Simulation summary

Task: estimate the DFT (r2SCAN) result for Al₂In₂OS₅ (No. 5) (+1% uniaxial strain along [100]).
Answer: directional harmonic mean hole mass ⟨1/mh*⟩⁻¹ 0.666 mₑ, E_strained − E_unstrained 0.562 meV atom⁻¹ and axial stress under uniaxial loading (tensile positive) 0.994 GPa

Task: estimate the DFT (r2SCAN) result for AlN₃ScY (No. 44).
Answer: directional harmonic mean hole mass ⟨1/mh*⟩⁻¹ 0.400 mₑ

Task: estimate the DFT (PBE) result for ordered Sr₀.₅Ba₀.₅HfO₃ (No. 123) (remark: doubtful).
Answer: directional harmonic mean hole mass ⟨1/mh*⟩⁻¹ 1.235 mₑ

Task: estimate the revTPSS result for Ruddlesden-Popper O₄Sr₂Zr (+2.4% biaxial strain in the (001) plane, other dimensions held).
Answer: directional harmonic mean hole mass ⟨1/mh*⟩⁻¹ 1.513 mₑ, E_strained − E_unstrained 14.75 meV atom⁻¹ and mean in-plane stress (negative in compression) 6.192 GPa

Q: What does DFT (PBE) give for ordered In₀.₅Ga₀.₂₅Al₀.₂₅N (No. 156)?
A: The directional harmonic mean hole mass ⟨1/mh*⟩⁻¹ is 0.299 mₑ.

Task: estimate the RPBE result for Mg2CdZnO4 (R-3m) (remark: doubtful).
Answer: directional harmonic mean hole mass ⟨1/mh*⟩⁻¹ 1.171 mₑ

Q: What does DFT (PBEsol) give for Ge₂O₆SnZr (No. 38)?
A: The directional harmonic mean hole mass ⟨1/mh*⟩⁻¹ is 1.179 mₑ.

Q: What does DFT (PBE) give for W3MoO12 (Pmm2) (+1.6% uniaxial strain along [010]) (remark: doubtful)?
A: The directional harmonic mean hole mass ⟨1/mh*⟩⁻¹ is 1.714 mₑ.

Task: estimate the DFT (PBEsol) result for S₄SnTi (No. 156) (remark: doubtful).
Answer: directional harmonic mean hole mass ⟨1/mh*⟩⁻¹ 0.728 mₑ

Task: estimate the DFT (PBE) result for ordered Cs₀.₅Rb₀.₅F (No. 123) (remark: doubtful).
Answer: directional harmonic mean hole mass ⟨1/mh*⟩⁻¹ 1.918 mₑ

Q: What does DFT (r2SCAN) give for Ba₂H₃NO₆ (No. 189) (+1% uniaxial strain along [0001])?
A: The directional harmonic mean hole mass ⟨1/mh*⟩⁻¹ is 1.422 mₑ, the E_strained − E_unstrained is 0.176 meV atom⁻¹ and the axial stress under uniaxial loading (tensile positive) is 0.766 GPa.

Q: What does DFT (PBEsol) give for ordered Mg₀.₂Zn₀.₈O (No. 44) (+1.2% uniaxial strain along [010]) (remark: doubtful)?
A: The directional harmonic mean hole mass ⟨1/mh*⟩⁻¹ is 0.586 mₑ.

Q: What does r²SCAN+D3(BJ) give for Al8Te2Se3S3 (Cm) (-1.5% biaxial strain in the (100) plane)?
A: The directional harmonic mean hole mass ⟨1/mh*⟩⁻¹ is 0.375 mₑ, the E_strained − E_unstrained is 4.455 meV atom⁻¹ and the mean in-plane stress (negative in compression) is -1.891 GPa.

Q: What does rev-vdW-DF2 give for Na4H3F (Pm-3m) (+1% uniaxial strain along [110], other dimensions held) (remark: doubtful)?
A: The directional harmonic mean hole mass ⟨1/mh*⟩⁻¹ is 1.486 mₑ.

Task: estimate the GLLB-SC result for ScIn2GaN4 (P3m1) (+2.4% biaxial strain in the (0001) plane).
Answer: directional harmonic mean hole mass ⟨1/mh*⟩⁻¹ 0.443 mₑ

Task: estimate the DFT (PBEsol) result for Y3TaO7 (Cmcm) (at 4 GPa).
Answer: directional harmonic mean hole mass ⟨1/mh*⟩⁻¹ 1.764 mₑ

Q: What does DFT-LDA give for ordered Cd₀.₇₅Zn₀.₂₅Se₀.₅Te₀.₅ (No. 8) (-2% uniaxial strain along [001])?
A: The directional harmonic mean hole mass ⟨1/mh*⟩⁻¹ is 0.142 mₑ, the E_strained − E_unstrained is 1.767 meV atom⁻¹ and the axial stress under uniaxial loading (tensile positive) is -0.963 GPa.

Q: What does DFT (r2SCAN) give for Cd₅S₃Se₃Zn (No. 156)?
A: The directional harmonic mean hole mass ⟨1/mh*⟩⁻¹ is 0.372 mₑ.

Q: What does DFT (PBEsol) give for GaN₅Sc₂Y₂ (No. 160) (on the lattice of Y2Sc2InN5)?
A: The directional harmonic mean hole mass ⟨1/mh*⟩⁻¹ is 0.620 mₑ.

Task: estimate the DFT (PBE) result for CdO₆Zn₅ (No. 156) (remark: doubtful: the gap is so narrow that the bands may be inverted).
Answer: directional harmonic mean hole mass ⟨1/mh*⟩⁻¹ 0.305 mₑ

Q: What does DFT (PBEsol) give for BiKO₆Ti₂ (No. 123) (at 10 GPa) (remark: doubtful)?
A: The directional harmonic mean hole mass ⟨1/mh*⟩⁻¹ is 1.474 mₑ.

Task: estimate the vdW-DF-cx result for monoclinic LiO₂Y (-2.4% biaxial strain in the (001) plane) (remark: doubtful).
Answer: directional harmonic mean hole mass ⟨1/mh*⟩⁻¹ 1.399 mₑ

Q: What does PBE+D3(BJ) give for AgLa₃S₇Si (No. 173) (-1.5% biaxial strain in the (0001) plane)?
A: The directional harmonic mean hole mass ⟨1/mh*⟩⁻¹ is 1.102 mₑ.

Task: estimate the DFT (PBEsol) result for AlInN₃Y (No. 12).
Answer: directional harmonic mean hole mass ⟨1/mh*⟩⁻¹ 0.600 mₑ

Task: estimate the PBEsol+D3 result for AlAs₃GaIn (No. 8) (+1% uniaxial strain along [001], other dimensions held).
Answer: directional harmonic mean hole mass ⟨1/mh*⟩⁻¹ 0.101 mₑ

Task: estimate the DFT-LDA result for ordered AlP₀.₇₅As₀.₂₅ (No. 38).
Answer: directional harmonic mean hole mass ⟨1/mh*⟩⁻¹ 0.290 mₑ

Q: What does DFT (PBEsol) give for vacancy-ordered double perovskite Cs2PtCl6 (Fm-3m) (-1.5% biaxial strain in the (001) plane)?
A: The directional harmonic mean hole mass ⟨1/mh*⟩⁻¹ is 3.040 mₑ, the E_strained − E_unstrained is 1.106 meV atom⁻¹ and the mean in-plane stress (negative in compression) is -0.336 GPa.

Task: estimate the r²SCAN+rVV10 result for O₄Sn₃Zn (No. 99) (at 3 GPa).
Answer: directional harmonic mean hole mass ⟨1/mh*⟩⁻¹ 0.991 mₑ

Q: What does DFT (r2SCAN) give for ordered Sn₀.₂Si₀.₈C (No. 156) (+3.38% shear strain between [1-100] and [11-20])?
A: The directional harmonic mean hole mass ⟨1/mh*⟩⁻¹ is 0.590 mₑ.

Q: What does AM05 give for La₂N₄O₃Si₃ (No. 113)?
A: The directional harmonic mean hole mass ⟨1/mh*⟩⁻¹ is 1.473 mₑ.

Q: What does DFT-LDA give for ordered Sb₂Se₁.₅Te₁.₅ (No. 6) (remark: doubtful: the gap is so narrow that the bands may be inverted)?
A: The directional harmonic mean hole mass ⟨1/mh*⟩⁻¹ is 0.242 mₑ.

Task: estimate the DFT (r2SCAN) result for Au2O3 (Fdd2).
Answer: directional harmonic mean hole mass ⟨1/mh*⟩⁻¹ 2.109 mₑ